DFT results

## Dy2HfO5 (P-1), ion: O, by: vacancy, directions: 1
a search for hops corrected in HSE06 (with a learned potential, which alone relaxed some or all structures) results
remark: here with no correction for the supercell's size
O vacancy migration barrier along the lowest-energy path (HSE06): 1.03 eV

## GdCrO3 (Pnma), ion: O, by: vacancy, directions: 1
a search for hops corrected in HSE06 (with a learned potential, which alone relaxed some or all structures) results
remark: here with no correction for the supercell's size
O vacancy migration barrier along the lowest-energy path (HSE06): 0.95 eV

## Sr3LaZnRuO8 (Amm2)
a search for hops corrected in HSE06 (with a learned potential, which alone relaxed some or all structures) results
remark: here with no correction for the supercell's size
O vacancy migration barrier along the lowest-energy path (HSE06): 0.54 eV

## anatase (titanium dioxide), ion: O, by: vacancy, directions: 1
a search for hops corrected in HSE06 (with a learned potential, which alone relaxed some or all structures) results
O vacancy migration barrier along the lowest-energy path (HSE06): 0.02 eV

## CdSb2O6 (P4_2/mnm)
HSE06 (on a learned potential's structures, which DFT didn't relax again where its forces were small, with any size correction from that potential's own relaxations, and in HSE06's lattice) results
remark: here with no correction for the supercell's size
O vacancy migration barrier along the lowest-energy path (HSE06): 0.96 eV

## TiNb3O6 (R-3)
a search for hops corrected in HSE06 (with a learned potential, which alone relaxed some or all structures) results
remark: here with no correction for the supercell's size
O vacancy migration barrier along the lowest-energy path (HSE06): 1.79 eV

## Ruddlesden-Popper barium orthostannate
HSE06 (on a learned potential's structures, which DFT didn't relax again where its forces were small, with any size correction from that potential's own relaxations, and in HSE06's lattice) results
remark: here with no correction for the supercell's size
O vacancy migration barrier along the lowest-energy path (HSE06): 0.52 eV

## Ba3NiO4 (R-3)
a search for hops corrected in HSE06 (with a learned potential, which alone relaxed some or all structures) results
remark: here with no correction for the supercell's size
O vacancy migration barrier along the lowest-energy path (HSE06): 1.27 eV